First-principles data

When Sc6Au7LuO14 (No. 176) is calculated with r²SCAN, the E_f is -2.43 eV per atom. We ran r²SCAN on Cu2Pb3Sr4S8 (No. 12) and found that its E_f is -1.41 eV per atom. We ran r²SCAN on AlLaSi2S6 (No. 146) and found that its E_f is -1.16 eV per atom. We ran r²SCAN on Cu3La4LiO4Se4 (No. 111) and found that its E_f is -2.34 eV per atom. We ran HSE06 on Ag24(AsO4)7(PO4) (P-4) and found that its E_f is -0.72 eV per atom. When AuNb2TaC2S (No. 160) is calculated with PBEsol, the E_f is -0.69 eV per atom. When Al4SbAs3 (P-43m) is calculated with r²SCAN+rVV10, the E_f is -0.48 eV per atom. We ran r²SCAN on BaLaCuZnSi2 (P3m1) and found that its E_f is -0.56 eV per atom.